r2SCAN-D4//ωB97X-D3(BJ) run on dissociative electron attachment to gas-phase IrHCl yielding Cl⁻ and IrH (remark: not checked against measurements) finished: thermochemical threshold energy at 0 K = -0.09 eV
B2GP-PLYP-D3(BJ)//ωB97X-D3(BJ) run on gas-phase dissociative ionization e⁻ + Zr(CF3)(OMe)3 → Zr(OMe)3 + CF3⁺ + 2 e⁻ (remark: not checked against measurements) finished: thermochemical threshold energy at 0 K = 12.32 eV
B2GP-PLYP-D3(BJ)//ωB97X-D3(BJ) run on gas-phase dissociative electron attachment e⁻ + SbCl2(OEt) → SbCl2⁻ + OEt (remark: not checked against measurements; a ground state's spin is unsure; a structure keeps a stray imaginary mode) finished: thermochemical threshold energy at 0 K = 1.35 eV
B2GP-PLYP-D3(BJ)//ωB97X-D3(BJ) run on the gas-phase dissociative electron attachment e⁻ + TiF(NH2) → TiF⁻ + NH2 (remark: not checked against measurements) finished: thermochemical threshold energy at 0 K = 3.13 eV
PBE0-D3(BJ)//ωB97X-D3(BJ) run on gas-phase ion-pair formation e⁻ + TaCpCl4 → TaCl4⁺ + Cp⁻ + e⁻ (remark: not checked against measurements) finished: thermochemical threshold energy at 0 K = 8.30 eV
r2SCAN-D4//ωB97X-D3(BJ) run on gas-phase dissociative ionization e⁻ + Mo(cod)(CO)3 → Mo(cod)(CO)2⁺ + CO + 2 e⁻, cod: 1,5-cyclooctadiene (remark: not checked against measurements) finished: thermochemical threshold energy at 0 K = 8.66 eV
ωB97M-V//ωB97X-D3(BJ) run on gas-phase dissociative ionization e⁻ + V(OiPr) → V⁺ + OiPr + 2 e⁻ (remark: not checked against measurements; unsure, as CCSD(T) disagrees) finished: thermochemical threshold energy at 0 K = 10.40 eV
r2SCAN-D4//ωB97X-D3(BJ) run on gas-phase dissociative electron attachment e⁻ + BMeBr → BBr + CH3⁻ (remark: not checked against measurements) finished: thermochemical threshold energy at 0 K = 3.18 eV
ωB97M-V//ωB97X-D3(BJ) run on the gas-phase dissociative ionization e⁻ + TaS → Ta + S⁺ + 2 e⁻ (remark: not checked against measurements; includes a large, rough spin-orbit shift; a ground state's spin is unsure; an atom's spin-orbit lowering may be too small) finished: thermochemical threshold energy at 0 K = 15.61 eV
CCSD(T)//ωB97X-D3(BJ) run on dissociative electron attachment to gas-phase NbH4 yielding H⁻ and NbH3 (remark: not checked against measurements; a structure keeps a stray imaginary mode) finished: thermochemical threshold energy at 0 K = 2.07 eV
PBE0-D3(BJ)//ωB97X-D3(BJ) run on gas-phase ion-pair formation e⁻ + Nb(NtBu)Br3 → Nb(NtBu)Br2⁺ + Br⁻ + e⁻ (remark: not checked against measurements) finished: thermochemical threshold energy at 0 K = 8.10 eV
CCSD(T)//ωB97X-D3(BJ) run on appearance of O⁺ from gaseous MnO(OH) under electron impact (co-products: Mn(OH) + 2 e⁻) (remark: not checked against measurements) finished: thermochemical threshold energy at 0 K = 17.59 eV
ωB97M-V//ωB97X-D3(BJ) run on dissociative electron attachment to gas-phase CoClBr2 yielding Br⁻ and CoClBr (remark: not checked against measurements) finished: thermochemical threshold energy at 0 K = -2.23 eV
r2SCAN-D4//ωB97X-D3(BJ) run on gas-phase dissociative ionization e⁻ + HfCl2(NEtMe) → HfCl2⁺ + NEtMe + 2 e⁻ (remark: not checked against measurements) finished: thermochemical threshold energy at 0 K = 11.47 eV
B2GP-PLYP-D3(BJ)//ωB97X-D3(BJ) run on electron-impact ion-pair formation from gas-phase Ag(PF3) giving Ag⁺ + PF3⁻ (remark: not checked against measurements) finished: thermochemical threshold energy at 0 K = 7.99 eV
B2GP-PLYP-D3(BJ)//ωB97X-D3(BJ) run on gas-phase GaH⁺ production via e⁻ + GaH(NH2) → GaH⁺ + NH2 + 2e⁻ (remark: not checked against measurements) finished: thermochemical threshold energy at 0 K = 10.57 eV
r2SCAN-D4//ωB97X-D3(BJ) run on gas-phase dissociative ionization e⁻ + AlH(nPr) → AlH⁺ + nPr + 2 e⁻ (remark: not checked against measurements) finished: thermochemical threshold energy at 0 K = 9.88 eV
B2GP-PLYP-D3(BJ)//ωB97X-D3(BJ) run on gas-phase dissociative electron attachment e⁻ + Ni(MeCp)(OH) → Ni(OH) + MeCp⁻ (remark: not checked against measurements; spin-contaminated; an electronic state is unsure) finished: thermochemical threshold energy at 0 K = 2.13 eV
r2SCAN-D4//ωB97X-D3(BJ) run on gas-phase dissociative electron attachment e⁻ + GeMeBr3 → GeMeBr2 + Br⁻ (remark: not checked against measurements) finished: thermochemical threshold energy at 0 K = -0.03 eV
ωB97M-V//ωB97X-D3(BJ) run on gas-phase dissociative electron attachment e⁻ + AlF3(OMe2) → AlF3⁻ + Me2O (remark: not checked against measurements) finished: thermochemical threshold energy at 0 K = 0.68 eV
B2GP-PLYP-D3(BJ)//ωB97X-D3(BJ) run on the gas-phase dissociative electron attachment e⁻ + MnCl(CO)3 → Mn(CO)3⁻ + Cl (remark: not checked against measurements; the double hybrid and the other functionals disagree; a ground state's spin is unsure) finished: thermochemical threshold energy at 0 K = 4.31 eV
PBE0-D3(BJ)//ωB97X-D3(BJ) run on the gas-phase ion-pair formation e⁻ + TiI2 → TiI⁺ + I⁻ + e⁻ (remark: not checked against measurements) finished: thermochemical threshold energy at 0 K = 7.47 eV
CCSD(T)//ωB97X-D3(BJ) run on the gas-phase ion-pair formation e⁻ + MgCl(OEt) → Mg(OEt)⁺ + Cl⁻ + e⁻ (remark: not checked against measurements) finished: thermochemical threshold energy at 0 K = 8.56 eV
r2SCAN-D4//ωB97X-D3(BJ) run on the gas-phase ion-pair formation e⁻ + YI2(OH) → YI(OH)⁺ + I⁻ + e⁻ (remark: not checked against measurements) finished: thermochemical threshold energy at 0 K = 6.94 eV
B2GP-PLYP-D3(BJ)//ωB97X-D3(BJ) run on gas-phase dissociative electron attachment e⁻ + Si(NMe2)(OEt) → Si(OEt) + NMe2⁻ (remark: not checked against measurements) finished: thermochemical threshold energy at 0 K = 3.48 eV
B2GP-PLYP-D3(BJ)//ωB97X-D3(BJ) run on gas-phase dissociative ionization e⁻ + Ta(NMe2) → Ta + NMe2⁺ + 2 e⁻ (remark: not checked against measurements; spin-contaminated; an atom's spin-orbit lowering may be too small; a ground state's spin is unsure; the ion is taken intact, though it has a lower isomer) finished: thermochemical threshold energy at 0 K = 12.42 eV
B2GP-PLYP-D3(BJ)//ωB97X-D3(BJ) run on Ca⁺ + F + 2e⁻ channel of gas-phase CaF electron ionization (remark: not checked against measurements) finished: thermochemical threshold energy at 0 K = 11.42 eV
CCSD(T)//ωB97X-D3(BJ) run on appearance of I⁺ from gaseous IrI(CO) under electron impact (co-products: Ir(CO) + 2 e⁻) (remark: not checked against measurements; includes a large, rough spin-orbit shift; a ground state's spin is unsure) finished: thermochemical threshold energy at 0 K = 12.44 eV
PBE0-D3(BJ)//ωB97X-D3(BJ) run on electron-impact ion-pair formation from gas-phase AlH(NCO) giving Al(NCO)⁺ and H⁻ (remark: not checked against measurements) finished: thermochemical threshold energy at 0 K = 10.05 eV
r2SCAN-D4//ωB97X-D3(BJ) run on gas-phase dissociative electron attachment e⁻ + SnH2(NMe2)2 → SnH2(NMe2)⁻ + NMe2 (remark: not checked against measurements) finished: thermochemical threshold energy at 0 K = 0.33 eV
B2GP-PLYP-D3(BJ)//ωB97X-D3(BJ) run on the gas-phase dissociative ionization e⁻ + BCl2(OH) → BCl2 + OH⁺ + 2 e⁻ (remark: not checked against measurements) finished: thermochemical threshold energy at 0 K = 19.17 eV
r2SCAN-D4//ωB97X-D3(BJ) run on the gas-phase dissociative ionization e⁻ + Zn(Me-amd) → Zn⁺ + Me-amd + 2 e⁻, Me-amd: N,N'-dimethylacetamidinato (remark: not checked against measurements) finished: thermochemical threshold energy at 0 K = 10.67 eV